Q: What does rev-vdW-DF2//r2SCAN+rVV10 give for the reaction F* + H* → HF(g) (recombinative desorption) at the two atoms of one dimer (Ge-F and Sn-H) on otherwise Cl-covered Ge(001)-2×1 (2.56 nm² cell) (remark: r2SCAN+rVV10 missed its lab check on barriers)?
A: The activation barrier is 1.38 eV and the reverse barrier (from the adsorbed products) is 1.21 eV.

Q: What does HSE06-D3(BJ)//r2SCAN+rVV10 with a ωB97M-V cluster correction give for the reaction Y-O-H* + SiH(NMe2)3 → Y-O-SiH(NMe2)2* + HNMe2 (next cycle's ligand exchange; following O-H* + YCp3 → O-Y(C5H5)2* + CpH and then O-Y(C5H5)2* + H2O → O-Y(C5H5)(OH)* + CpH and then O-Y(C5H5)(OH)* + H2O → O-Y(OH)2* + CpH; the grafted Y is bonded to three O and one OH of the surface) on hydroxylated α-cristobalite SiO2(101) (single silanols, 4.9 OH/nm²) (lateral cell size 1.63 nm²) (remark: r2SCAN+rVV10 missed its lab check on barriers; a barrierless path may exist; a higher saddle may lie on the way; a surface group had already gained or lost an atom, unlike in the equation; the reference surface relaxed to a lower form; the starting fragment isn't quite the equation's)?
A: The activation barrier (from the adsorbed state) is 1.22 eV, the transition-state energy (relative to the separated reactants) is 0.04 eV, the reverse barrier (from the adsorbed products) is 1.24 eV and the overall barrier (largest rise from any state to a later one, desorption included) is 1.22 eV.

Task: estimate the rev-vdW-DF2//r2SCAN+rVV10 result for the reaction Ge2H6(g) → GeH3* + GeH3* (dissociative adsorption; the two halves go to facing atoms of two dimer rows) at whichever two nearby dimer atoms give the lowest path (bare Si and bare Si) on clean Si(001)-2×1 at an in-plane strain of +1.5% (lateral cell area of 2.44 nm²) (remark: r2SCAN+rVV10 missed its lab check on barriers; a barrierless path may exist; a spin crossing wasn't calculated; the path was followed in a higher electronic state).
Answer: activation barrier (from the adsorbed state) 0.64 eV

Task: estimate the RPBE//r2SCAN+rVV10 result for the etch step (*N)2(*NH)SiF + HF(g) → (*N)2SiF2···*NH2 (HF adding across the Si-N back bond (to *NH); biaxially strained by -4%) on (0001) surface of β-Si3N4 terminated by NH2 (6.0 nm⁻²) and NH (6.0 nm⁻²) (1.38 nm² slab model) (remark: r2SCAN+rVV10 missed its lab check on barriers; a lower path may exist).
Answer: activation barrier (from the adsorbed state) 1.98 eV

Task: estimate the r2SCAN+rVV10 result for the etch step (*Ge)(*Si)Ge(OH)2 + H2O(g) → (*Ge)Ge(OH)3 + *SiH (H2O breaking the Ge-Si back bond; once the site has reacted with 1 H2O) on dimerized Si0.5Ge0.5(100)-(2×1) with all dimer atoms singly capped by hydrogen (the Ge atom with initial neighbours O 1.79 Å, O 1.80 Å, Si 2.40 Å, Ge 2.44 Å, cleaving its 2.40 Å bond, 1.22 nm² slab cell) (remark: this method missed its lab check on barriers; one random arrangement of the alloy).
Answer: activation barrier (from the adsorbed state) 1.73 eV, transition-state energy (relative to the separated reactants) 1.21 eV and reverse barrier 1.23 eV

Task: estimate the r2SCAN+rVV10 result for the reaction O-H* + Zr(NMe2)4 → O-Zr(NMe2)3* + HNMe2 (first ligand exchange) on amorphous InGaZnO4 with a surface OH density of 6.9 nm⁻² (lateral cell size 1.16 nm²) (remark: this method missed its lab check on barriers; no saddle was found; one patch of a glass that a learned potential made; the barrier from the intact adsorbed state is unknown).
Answer: activation barrier (from the start of the path) 0.00 eV

Task: estimate the RPBE//r2SCAN+rVV10 result for the ligand transfer F* + CCl4 → Cl* + CFCl3, which hands Cl to a top Sc atom (originally bonded to 5 F) on ScF3(100) surface at its five-coordinated site (A = 1.62 nm² per surface cell) (remark: r2SCAN+rVV10 missed its lab check on barriers; the saddle may be that of another motion).
Answer: activation barrier (from the adsorbed state) 0.74 eV, transition-state energy (relative to the separated reactants) 0.93 eV, reverse barrier (from the adsorbed products) 0.16 eV and overall barrier (largest rise from any state to a later one, desorption included) 0.93 eV

Q: What does rev-vdW-DF2//r2SCAN+rVV10 give for the reaction B(CH3)3(g) → B(CH3)2* + CH3* (dissociative adsorption; the two halves go to the two atoms of one dimer) at whichever two nearby dimer atoms give the lowest path (bare Ge and bare Ge) on clean Ge(001)-(2×1) (lateral cell area of 2.56 nm²) (remark: r2SCAN+rVV10 missed its lab check on barriers)?
A: The activation barrier (from the adsorbed state) is 0.67 eV, the transition-state energy (relative to the separated reactants) is 0.23 eV, the reverse barrier is 1.09 eV and the overall barrier (largest rise from any state to a later one) is 0.67 eV.